Relaxed structures from a DFT study of the aqueous cleavage of the Si-O bond of Si-OH at a corner of the cube Si8O12, whose other corners bear H (a cluster model of SiO2) by F⁻; 3 further explicit waters

They can include metastable forms and fragments. Learned potentials proposed many of the starting structures.

The reactants' complex (1 F, 14 H, 16 O and 8 Si atoms, charge -1, singlet), relaxed in B3LYP-D4 in a continuum of water:
39
pbc="F F F"
O -1.954 0.348 -2.61
Si -3.391 0.594 -1.878
O -3.292 1.922 -0.938
Si -2.685 2.65 0.39
O -1.098 2.942 0.154
Si 0.363 2.371 -0.299
O 0.21 1.623 -1.743
Si -0.327 0.329 -2.574
O 0.183 -1.029 -1.811
Si -0.075 -2.027 -0.532
O -1.677 -2.274 -0.362
Si -3.136 -1.757 0.152
O -3.728 -0.7 -0.942
O -2.963 -0.999 1.585
Si -2.423 0.282 2.439
O -2.861 1.654 1.669
O -0.8 0.217 2.533
Si 0.624 0.003 1.768
O 1.773 -0.172 2.868
O 0.887 1.297 0.804
O 0.503 -1.312 0.806
F 4.032 -0.779 2.098
O 4.135 0.761 -0.003
O 3.234 -1.106 -1.807
O 3.716 -2.84 0.42
H -4.439 0.769 -2.879
H -3.391 3.904 0.635
H 1.311 3.475 -0.416
H 0.208 0.35 -3.932
H 0.604 -3.297 -0.771
H -4.048 -2.889 0.292
H -3.003 0.263 3.779
H 2.726 -0.43 2.571
H 3.538 1.499 0.189
H 3.486 -0.356 -1.213
H 3.519 -2.356 -0.409
H 2.277 -1.018 -1.939
H 4.124 0.205 0.824
H 3.839 -2.117 1.082

The products' complex (1 F, 14 H, 16 O and 8 Si atoms, charge -1, singlet), relaxed in B3LYP-D4 in a continuum of water:
39
pbc="F F F"
O -0.125 -0.293 -3.245
Si -1.538 0.466 -3.535
O -1.437 2.002 -2.994
Si -1.26 3.053 -1.761
O 0.208 2.836 -1.083
Si 1.325 1.851 -0.426
O 1.579 0.586 -1.414
Si 1.037 -0.741 -2.191
O 0.385 -1.769 -1.101
Si -0.752 -2.079 0.021
O -2.229 -1.822 -0.608
Si -3.334 -0.854 -1.317
O -2.729 -0.302 -2.726
O -3.63 0.414 -0.333
Si -3.058 1.727 0.444
O -2.406 2.754 -0.638
O -1.876 1.243 1.472
Si -0.47 0.507 1.739
O 3.099 -1.387 2.575
O 0.74 1.285 1.002
O -0.531 -1.041 1.277
F -0.184 0.537 3.303
O 1.01 -2.691 3.458
O 3.381 -2.046 0.07
O 3.235 1.2 2.909
H -1.824 0.46 -4.966
H -1.387 4.423 -2.248
H 2.567 2.575 -0.185
H 2.129 -1.394 -2.904
H -0.63 -3.449 0.505
H -4.568 -1.595 -1.556
H -4.125 2.382 1.191
H 3.86 -1.766 3.04
H 1.819 -2.177 3.114
H 0.261 -2.309 2.978
H 3.259 -1.794 1.05
H 2.575 -2.526 -0.164
H 3.177 0.192 2.777
H 2.445 1.544 2.467
